Simulation summary

vdW-DF3-opt2 predicts that CuPO4 in C2/c has a total magnetic moment per atom of 0.0 μB per atom. DFT-r2SCAN gives TcNaSi2O6 in C2/c, No. 15 a cell volume per atom of 11 Å^3/atom. DFT-PBEsol gives Pt2LuB in P6_222, No. 180 a ΔEf of -1.0 eV atom⁻¹. r2SCAN+rVV10 predicts that Cs2AgBr4 in P4/mmm has a D_calc of 3.95 g/cm^3, a ΔE vs. competing phases of 75 meV/atom and a crystal binding energy relative to isolated atoms of 2.82 eV atom⁻¹. r2SCAN+D4 predicts that SiH2Cl2 in Cmc2_1, No. 36 has a D_calc of 1.50 g/cm^3 and a ΔE vs. competing phases of 5 meV/atom. r2SCAN+D3 gives C2H3N2S2 in P1 a cell volume per atom of 14 Å^3/atom. DFT-r2SCAN predicts that Ac3CmSb4 in I4/mmm has a cell volume per atom of 38 Å^3/atom. DFT-r2SCAN predicts that In3Ni4Mg2 in R-3m, No. 166 has a total magnetic moment per atom of 0.0 μB per atom.